{"formula": "an extra Pt atom in hydrogenated amorphous silicon nitride (SiN:H) with 20% H", "case": "charge +4, mean over cells' lowest sites", "xc": "r²SCAN", "remark": "this method missed its lab check; the glass is a bond-switching model; charge or spin leaves the guest in some cells; the guest binds to a flaw of the glass in some cells", "shortest Pt–X distance (X = any atom) [Å]": 1.93}